Ca3Y2Ti3O12 (Ia-3d), temperature: 300 / r2SCAN / highest principal lattice thermal conductivity (LTC) at 300 K from an r2SCAN phonon BTE calculation 2.19 W/(m K) / average lattice thermal conductivity κ_L at 300 K without isotope scattering (Boltzmann transport equation, r2SCAN) 2.22 W/(m K) / proportion of heat-carrying phonon scattering due to four-phonon interactions in an r2SCAN BTE calculation at 300 K 8 % / phonon mean-free-path at a normalised accumulated thermal conductivity of 0.5 at 300 K (Peierls–Boltzmann equation, r²SCAN) 13.0 nm / κ_L along a at 300 K (BTE, r2SCAN) 2.19 W/(m K) / phonon thermal conductivity along b at 300 K from r²SCAN Boltzmann transport calculations 2.19 W/(m K)
anatase TiO2 / r2SCAN / highest principal lattice thermal conductivity (LTC) at 300 K from an r2SCAN phonon BTE calculation 11.92 W/(m K) / phonon mean-free-path at a normalised accumulated thermal conductivity of 0.5 at 300 K (Peierls–Boltzmann equation, r²SCAN) 22.4 nm / average lattice thermal conductivity κ_L at 300 K without isotope scattering (Boltzmann transport equation, r2SCAN) 9.92 W/(m K) / proportion of heat-carrying phonon scattering due to four-phonon interactions in an r2SCAN BTE calculation at 300 K 12 %